Calculated properties

With PET-OMat-S (machine-learned potential), we obtain for a Si2Sn(101) slab [I4_1/amd] (H-capped slab of thickness 8.0 Å) a γ (relative to bulk and molecular H2) of 0.121 J m⁻².
With revPBE, we obtain for a Si5Sn(11-20) slab [P3m1] (H-capped slab of thickness 6.0 Å) (remark: doubtful: it includes the strain energy of another functional's geometry) a γ (relative to bulk and molecular H2) of -0.006 J m⁻².
With r2SCAN, we obtain for an ordered Sn0.25Si0.25Ge0.5(100) slab [Pmn2_1] (H-capped slab of thickness 10.3 Å) a γ (relative to bulk and molecular H2) of 0.275 J m⁻².
Calculations on an alpha-Sn(110) slab [Fd-3m] (H-capped slab of thickness 11.6 Å) with PET-OMAD-S (machine-learned potential) yield a γ (relative to bulk and molecular H2) of 0.498 J m⁻².
With PET-MAD-S 1.6 (machine-learned potential), we obtain for the (111) surface of C [Fd-3m] (6.2 Å film, hydrogen-capped) a γ (relative to bulk and molecular H2) of -0.771 J m⁻².
With revTPSS, we obtain for a diamond cubic Si(110) slab [Fd-3m] (H-capped slab of thickness 5.8 Å) (remark: doubtful: it includes the strain energy of another functional's geometry) a γ (relative to bulk and molecular H2) of 0.087 J m⁻².
With RPBE, we obtain for a R8 Ge(10-10) slab (H-capped slab of thickness 3.6 Å) (remark: doubtful: it includes the strain energy of another functional's geometry) a γ (relative to bulk and molecular H2) of 0.134 J m⁻².
Calculations on an ordered Si0.5Ge0.5(001) slab [C2/c] (H-capped slab of thickness 11.1 Å) with PBE (remark: doubtful: it includes the strain energy of another functional's geometry) yield a γ (relative to bulk and molecular H2) of 0.447 J m⁻².
Calculations on an ordered Sn0.5Ge0.25Si0.25(11-20) slab [R3m] (H-capped slab of thickness 6.4 Å) with RPBE (remark: doubtful: it includes the strain energy of another functional's geometry) yield a γ (relative to bulk and molecular H2) of 0.333 J m⁻².
Calculations on a Ge5Si(010) slab [Imm2] (H-capped slab of thickness 12.1 Å) with PBE yield a γ (relative to bulk and molecular H2) of 0.355 J m⁻².
With SevenNet-0 (machine-learned potential), we obtain for a Ge3Si2Sn(010) slab [Imm2] (H-capped slab of thickness 18.0 Å) a γ (relative to bulk and molecular H2) of 0.063 J m⁻².
Calculations on the (100) surface of SnGeSi [C2/m] (18.7 Å film, hydrogen-capped) with PBE (remark: doubtful: it includes the strain energy of another functional's geometry) yield a γ (relative to bulk and molecular H2) of 0.318 J m⁻².
With LDA, we obtain for a GeSi2(11-20) slab [P3m1] (H-capped slab of thickness 3.9 Å) (remark: doubtful: it includes the strain energy of another functional's geometry) a γ (relative to bulk and molecular H2) of 0.138 J m⁻².
Calculations on an ordered Si0.5Sn0.5(001) slab [Pmma] (H-capped slab of thickness 6.0 Å) with PBEsol yield a γ (relative to bulk and molecular H2) of 0.815 J m⁻².
Calculations on an ordered Sn0.25Si0.75(010) slab [Fmm2] (H-capped slab of thickness 19.2 Å) with revPBE (remark: doubtful: it includes the strain energy of another functional's geometry) yield a γ (relative to bulk and molecular H2) of 0.348 J m⁻².
With vdW-DF, we obtain for the (100) surface of Ge3Si [C2/m] (13.0 Å film, hydrogen-capped) (remark: doubtful: it includes the strain energy of another functional's geometry) a γ (relative to bulk and molecular H2) of 0.301 J m⁻².